| Crystal | Symmetry | Functional | Result |
|---|---|---|---|
| Ga2CuLi6(13-41) slab | R-3m | DFT-r2SCAN | surface energy σ 0.78 J m-2 |
| GaTi4C2 | R-3m | DFT-r2SCAN | volume per atom 13.4 A^3/atom |